Calculated properties

According to HSE06+D3, Sn2S3Se (C2/m) has an E − E(P-1 ordering) of -0.472 meV per atom.